Simulation summary

At the r2SCAN meta-GGA level, COSn2Ti4 [P-3m1, no. 164] shows a CIE L* of 76, a colour parameter a* of -1, a CIE b* of 1 and a CIELAB chroma of 2.